DFT results

When orthorhombic Pt3Mg5 [Cmmm] is calculated with HSE06 (remark: doubtful: it relaxed to a cell whose proportions differ from the given one's by over 8%), the ΔHf is -0.76 eV per atom.
We ran r2SCAN on trigonal AlIn2N2As [P3m1] and found that its ΔHf is -0.26 eV per atom.
We ran r2SCAN on orthorhombic Al2Mo3Nb3 [Pmm2] and found that its ΔHf is -0.25 eV per atom.
When monoclinic AcSr2NaTe2Se2 [P2/m] is calculated with LDA, the ΔHf is -1.71 eV per atom.
When tetragonal V3Te2 [I4/mmm] is calculated with HSE06+D3(BJ), the ΔHf is -0.30 eV per atom.
We ran vdW-DF3-opt1 on tetragonal Al6Pt4RhRu [I4/mmm] and found that its ΔHf is -0.94 eV per atom.
When CuCdAlS3 [Cm] is calculated with PET-OMAD-S (machine-learned potential), the ΔHf is -0.75 eV per atom.
We ran HSE06 on hexagonal ordered NaSe0.5S0.5 [P6_3mc] and found that its ΔHf is -0.92 eV per atom.